CrB-type YGe(010) slab [Cmcm, #63], 21.5 Å film by PW91 → DOS within ~0.2 eV of EF 0.554 states/eV per atom
Ag, (0001)-oriented film, about 7 Å thick, with Pd for the outermost Ag by PBE → DOS within ~0.2 eV of EF 0.881 states/eV per atom
CuCrSe2(11-20) slab [R3m, #160], 3.7 Å film by r2SCAN → DOS within ~0.2 eV of EF 0.448 states/eV per atom, spin polarization ratio near the Fermi energy 100 %, max. atomic spin moment ms 3.298 μ_B
white tin (Sn), (100)-oriented surface, 5.9 Å film by PBE → DOS within ~0.2 eV of EF 0.581 states/eV per atom
SrCu2Sb2(100) slab [P4/nmm, #129], 9.2 Å film by r2SCAN → DOS within ~0.2 eV of EF 0.402 states/eV per atom
BaSn5, (11-20)-oriented film, about 8 Å thick by r2SCAN (remark: doubtful) → DOS within ~0.2 eV of EF 0.641 states/eV per atom
Y2AlSnSi2 [C2/m], (010) surface, 8.3 Å film by PBE → DOS within ~0.2 eV of EF 0.439 states/eV per atom
LaIrGe3 [I4mm, #107] by optB88-vdW → DOS within ~0.2 eV of EF 0.281 states/eV per atom
Y2Ni2Ge [Immm] by r²SCAN+rVV10 → DOS within ~0.2 eV of EF 0.669 states/eV per atom
MnNbC2(10-10) slab [P63/mmc, #194], 4.9 Å film by r2SCAN (remark: doubtful) → DOS within ~0.2 eV of EF 0.590 states/eV per atom
V3Mn(010) slab [Cmmm, #65], 4.2 Å film by PBE (remark: doubtful) → DOS within ~0.2 eV of EF 1.817 states/eV per atom
W2MoSi6 [Fmmm, #69] by rev-vdW-DF2 (remark: doubtful) → DOS within ~0.2 eV of EF 0.080 states/eV per atom